formula & system & theory & remark & log10 of the net rate per site in s⁻¹, ignoring competing reactions (150 °C) & log10 of the net rate per site in s⁻¹, ignoring competing reactions (250 °C) & log10 of the net rate per site in s⁻¹, ignoring competing reactions (350 °C) & log10 of the net rate per site in s⁻¹, ignoring competing reactions (450 °C) \\
\hline
amorphous HfO2 with 6.7 OH per nm², carrying the product of O-H* + Ru(PhEt)(Et-chd) → O-Ru(PhEt)(Et-chd·H)* & reaction Ru(PhEt)(Et-chd·H)* + H2 → RuH(PhEt)(Et-chd·H)* + H* (with that H on an atom that held the fragment), 1.19 nm² cell, gas at 10 Pa & transition-state theory on optB88-vdW//r²SCAN+rVV10 & not checked against measurements; a lower path may exist; one patch of a glass that a learned potential made; the precursor's own reaction is doubtful; the product can fall back, so it assumes a further step that takes 1 s; with estimated vibrations & -23.1 & -20.7 & -19.1 & -17.9 \\